r2SCAN gives ordered Mg₁.₅Zn₃.₅Pd [R3̄m] a mean Bader atomic volume of magnesium of 7.0 Å³, a mean Bader atomic volume of palladium of 21.2 Å³ and a mean Bader atomic volume of zinc of 18.4 Å³.
r2SCAN gives NaTlS₂ [R3̄m] an energy above the convex hull of 6 meV per atom, a cohesive energy Ec of 2.95 eV/atom, a ρ of 5.44 g cm⁻³ and a formation energy per atom including spin-orbit coupling of -0.670 eV/atom.
r²SCAN+rVV10 gives Pt₂AsTe [R3m] a mean Bader atomic volume of platinum of 19.5 Å³, a mean Bader atomic volume of arsenic of 19.2 Å³ and a mean Bader atomic volume of tellurium of 25.5 Å³.
HSE06 predicts that CoUO₄ [Imma] has a calculated band gap of 2.87 eV.
r2SCAN gives Sc3Pd4Sn [P4/mmm] a formation energy per atom of -0.87 eV/atom.
r2SCAN gives Ac2ClF5 [Immm] an electron band mass of 0.52 m_e.
r2SCAN gives Zr₆CuP₂ [P6̄2m] an imaginary part of the interband dielectric function at 3 eV of 13 and an imaginary part of the interband dielectric function at 5 eV of 11.
r²SCAN+U shifted to the HSE06 gap gives ordered W₀.₅Mo₀.₅O₂ [Cmmm] a n (E ∥ a, λ = 589 nm) of 3.15, a real part of the refractive index for E ∥ b at 589 nm of 2.59 and a RI at 589 nm (along c) of 2.87.
r2SCAN predicts that Sc3AlO [P63/mmc] has a magnetic moment on the scandium atom of 0.17 μB and a magnetic moment on the aluminum atom of -0.04 μB.
r²SCAN+rVV10 predicts that Rb2CdI2Cl2 [I4/mmm] has a mean atomic volume of 35.2 Å3/atom.
r²SCAN+rVV10 gives AsTe₂ [P3̄m1] a 4s-projected electron count per As site in the occupied bands of 1.9, an occupied As 4s band center relative to the Fermi level of -10.75 eV, a 4p-projected electron count per As site in the occupied bands of 3.2, an occupied As 4p band center relative to the Fermi level of -3.78 eV, a 5s-projected electron count per Te site in the occupied bands of 1.9 and an occupied Te 5s band center relative to the Fermi level of -11.41 eV.
r2SCAN predicts that PtCu₁₄Au [Amm2] has a Pt 5d partial density of states at the Fermi level per eV per Pt atom of 0.27, a Cu 3d partial density of states at the Fermi level per eV per Cu atom of 0.10 and an Au 5d partial density of states at the Fermi level per eV per Au atom of 0.097.